First-principles data

bilayer van der Waals heterostructure of SnS2 on H-MoTe2 in the antiparallel AbA AcB configuration, stacking order: bottom → top, anions: uppercase, in-plane lattices: strained to match | r2SCAN+rVV10 (remark: not checked against measurements) | total energy relative to the AbA BaC configuration 84.34 meV per unit cell | interlayer spacing d (between the facing atomic planes) 3.993 Å | change in electrostatic potential from the bottom vacuum to the top vacuum -4.0 mV
antiparallel bilayer of PtS2 on H-MoTe2 midway between AbA BaC and AbA CbA stacking, stacking order: bottom → top, anions: uppercase, in-plane lattices: strained to match | DFT-LDA (remark: not checked against measurements) | total energy relative to the AbA BaC configuration 31.57 meV per unit cell | interlayer spacing d (between the facing atomic planes) 3.159 Å | change in electrostatic potential from the bottom vacuum to the top vacuum -326.0 mV
bilayer van der Waals heterostructure of MgCl2 on H-MoTe2 in the antiparallel AbA AcB configuration, stacking order: bottom → top, anions: uppercase, in-plane lattices: strained to match | optB86b-vdW (remark: not checked against measurements; sensitive to the choice of valence shells) | total energy relative to the AbA BaC configuration 50.50 meV per unit cell | interlayer spacing d (between the facing atomic planes) 3.913 Å